Simulation summary

compound	space group	theory	remark	result
Hg2Cd4S3Se3	P3m1	r²SCAN	-	hole effective mass (harmonic mean over directions) 0.170 m0
In2Al3As4Sb	R3m	PBEsol	doubtful: the gap is so narrow that the bands may be inverted	hole effective mass (harmonic mean over directions) 0.121 m0
calcium hafnium tin oxide (Ca2HfSnO6)	#12	r2SCAN+rVV10	doubtful	hole effective mass (harmonic mean over directions) 2.226 m0
ordered Zn0.2Cd0.8Se0.2Te0.8	#44	r²SCAN	-	hole effective mass (harmonic mean over directions) 0.223 m0
ordered GaP0.4As0.4Sb0.2	#119	r²SCAN	-	hole effective mass (harmonic mean over directions) 0.151 m0
ordered Ga0.4In0.6N	#160	r²SCAN	-	hole effective mass (harmonic mean over directions) 0.144 m0
lutetium tantalum sulfide (LuTaS4)	#13	PBEsol	-	hole effective mass (harmonic mean over directions) 0.393 m0; G_H 30.22 GPa; isotropic Young's modulus in the Voigt–Reuss–Hill (VRH) scheme 80.81 GPa; Poisson's ratio (Voigt–Reuss–Hill average) 0.337; longitudinal acoustic velocity (polycrystalline average) 4.330 km/s
CsYIn2I2Br4	#1	LDA	-	hole effective mass (harmonic mean over directions) 0.507 m0
scandium gallium nitride (ScGa5N6)	#156	TM	-	hole effective mass (harmonic mean over directions) 0.531 m0
ordered Cs1.5Rb0.5CuAs	#6	vdW-DF3-opt1	-	hole effective mass (harmonic mean over directions) 1.030 m0
Mg2Cd2Zn2Te5Se	#6	PBEsol	-	hole effective mass (harmonic mean over directions) 0.250 m0; G_H 15.13 GPa; isotropic Young's modulus in the Voigt–Reuss–Hill (VRH) scheme 40.62 GPa; highest phonon frequency at q = 0 for the cell used in the calculation 278.0 1/cm; ΔH_mix relative to MgCdZnTe3 (R3m) and MgCdZnSe3 (R3m) -11.51 meV atom⁻¹; Poisson's ratio (Voigt–Reuss–Hill average) 0.343
radium platinum bromide (RaPtBr6)	#166	SCAN	-	hole effective mass (harmonic mean over directions) 1.327 m0
Ba3Bi2O5Se	#123	r²SCAN	-	hole effective mass (harmonic mean over directions) 0.184 m0
ordered SrS0.25Se0.75	#65	PBEsol	-	hole effective mass (harmonic mean over directions) 0.425 m0; G_H 30.46 GPa; isotropic Young's modulus in the Voigt–Reuss–Hill (VRH) scheme 75.20 GPa; Poisson's ratio (Voigt–Reuss–Hill average) 0.234; longitudinal acoustic velocity (polycrystalline average) 4.445 km/s
MgGa2SiSb4	#121	r²SCAN	-	hole effective mass (harmonic mean over directions) 0.113 m0
cesium potassium selenide (CsKSe)	#216	TASK	doubtful	hole effective mass (harmonic mean over directions) 2.946 m0